Simulation summary

At the PET-MAD-S 1.6 (machine-learned potential) level, a B_C center in Hf3CN2 [P-3m1, trigonal] (substitution level 1/4) shows a substitution energy of 1.0 eV.